Computed values

Task: estimate the PBEsol on r2SCAN geometries result for the recoil ejection of H from the surface of (100)-oriented Si (2×1 reconstruction, starting termination of one H per dimer atom, subsequent HF uptake of 2.5 nm⁻²) (H atom 0.31 Å below the topmost atom, with 1 H-Si bond to the surface, recoil along the outward surface normal, 1.18 nm² cell, 0 K) (remark: the same calculation in r2SCAN missed its lab check on differences between elements' cohesive energies).
Answer: frozen-atom removal energy (to take neutral H far away with every atom frozen) 3.51 eV

Task: estimate the r2SCAN+rVV10 on r2SCAN geometries result for the recoil ejection of Al(OH) from the surface of restructured form of amorphous Al2O3 with OH (whole Al(OH) group kicked along the outward surface normal, 3 Al–O bonds to the surface, group's Al atom 1.63 Å below the topmost atom, 1.11 nm² cell, 0 K) (remark: not checked against measurements; a learned potential made the glass).
Answer: frozen-atom removal energy (to take neutral Al(OH) far away with every atom frozen) 12.23 eV

Q: What does PBEsol on r2SCAN geometries give for the recoil ejection of CuH from the surface of initially bare Cu(111), then modified (added H: 18.2 per nm²) (kick along the outward normal to the group CuH as a whole with ligands that it shared with its neighbours, which has 9 Cu-Cu, 2 Cu-H and 2 H-Cu bonds to the surface and whose Cu lies 0.85 Å below the highest atom, 0.66 nm² cell at 0 K) (remark: the same calculation in r2SCAN missed its lab check on differences between elements' cohesive energies)?
A: The frozen-atom removal energy (to take neutral CuH far away with every atom frozen) is 5.10 eV.

Q: What does PBEsol on r2SCAN geometries give for the recoil ejection of Si(CH3) from the surface of a-SiO2 surface with 4.1 Si-CH3 moieties per nm² (whole Si(CH3) group kicked along the outward surface normal, 3 Si–O bonds to the surface, group's Si atom 2.25 Å below the topmost atom, 1.45 nm² cell, 0 K) (remark: not checked against measurements; a learned potential made the glass)?
A: The frozen-atom removal energy (to take neutral Si(CH3) far away with every atom frozen) is 15.58 eV.

Q: What does RPBE on r2SCAN geometries give for the recoil ejection of N from the surface of free monolayer of h-BN (kick 50° from the outward normal at a random open azimuth to the N atom, which has 3 N-B bonds to the surface and is outermost, 4.06 nm² cell at 0 K) (remark: not checked against measurements)?
A: The frozen-atom removal energy (to take neutral N far away with every atom frozen) is 12.57 eV.

Q: What does r2SCAN+rVV10 on r2SCAN geometries give for the recoil ejection of Hf from the surface of initially bare monoclinic HfO2(-111), then modified (O replaced by S: 6.9 per nm²) (kick along the outward normal to the Hf atom, which has 5 Hf-S bonds to the surface and lies 1.21 Å below the highest atom, 1.31 nm² cell at 0 K) (remark: not checked against measurements)?
A: The frozen-atom removal energy (to take neutral Hf far away with every atom frozen) is 16.71 eV.

Q: What does HSE06 on r2SCAN geometries give for the recoil ejection of ZnCl from the surface of ZnO(10-10) (wurtzite), bare then modified, O ⟶ 2 Cl at 4.5 nm⁻² (outward-normal kick to the whole ZnCl group incl. shared ligands, 1 Zn-O, 2 Zn-Cl and 1 Cl-Zn bonds to the surface, Zn 1.23 Å below the highest atom, 1.34 nm² cell, 0 K) (remark: not checked against measurements)?
A: The frozen-atom removal energy (to take neutral ZnCl far away with every atom frozen) is 6.44 eV.

Q: What does DFT (r2SCAN) give for the recoil ejection of Si(OH) from the surface of a-Si2N2O with surface densities of 1.7 NH2, 3.4 OH and 3.4 NH per nm² (collective outward surface-normal kick of Si(OH), 1 Si-O and 2 Si-N substrate bonds, Si 2.26 Å below the highest atom, 1.18 nm² cell, 0 K) (remark: not checked against measurements; a learned potential made the glass)?
A: The frozen-atom removal energy (to take neutral Si(OH) far away with every atom frozen) is 13.70 eV.

Q: What does r2SCAN+rVV10 on r2SCAN geometries give for the recoil ejection of Br from the surface of pristine Al(110) after an uptake of 4.4 Br atoms nm⁻² (outermost Br atom with 1 Br-Al bond to the surface, recoil along the outward surface normal, 0.90 nm² cell, 0 K) (remark: the same calculation in r2SCAN missed its lab check on differences between elements' cohesive energies)?
A: The frozen-atom removal energy (to take neutral Br far away with every atom frozen) is 3.42 eV.

Task: estimate the DFT (r2SCAN) result for the recoil ejection of ZrF from the surface of fluorinated monoclinic ZrO2(-111), with 18.0 F per nm² (kick along the outward normal to the group ZrF as a whole with ligands that it shared with its neighbours, which has 3 Zr-O, 3 Zr-F and 1 F-Zr bonds to the surface and whose Zr lies 2.30 Å below the highest atom, 1.33 nm² cell at 0 K) (remark: not checked against measurements).
Answer: frozen-atom removal energy (to take neutral ZrF far away with every atom frozen) 18.63 eV

Task: estimate the RPBE on r2SCAN geometries result for the recoil ejection of S from the surface of pristine Mo(110) after an uptake of 7.2 S atoms nm⁻² (S sitting 0.01 Å below the top atom, 4-fold coordinated to substrate Mo, kicked straight out along the normal, lateral cell area 0.84 nm², 0 K) (remark: the same calculation in r2SCAN missed its lab check on differences between elements' cohesive energies).
Answer: frozen-atom removal energy (to take neutral S far away with every atom frozen) 5.33 eV

Task: estimate the HSE06 on r2SCAN geometries result for the recoil ejection of Ge from the surface of (100)-oriented Ge slab with a 2×1 reconstruction and every dimer atom singly terminated by Cl (kick along the outward normal to Ge, 4 Ge-Ge bonds to the surface, 3.28 Å below the highest atom, 1.28 nm² cell at 0 K) (remark: the same calculation in r2SCAN missed its lab check on differences between elements' cohesive energies).
Answer: frozen-atom removal energy (to take neutral Ge far away with every atom frozen) 7.38 eV